Calculated properties

We ran PBEsol on HSE06 geometries on a substitutional Nb impurity in diamond cubic silicon [Fd-3m] (charge -1, spin 1, about Td symmetry, nucleus: Nb with 4 Si at 2.50 Å, part of the defect and with the most spin) and found that its Voronoi atomic spin population ρ is 1.122 electrons.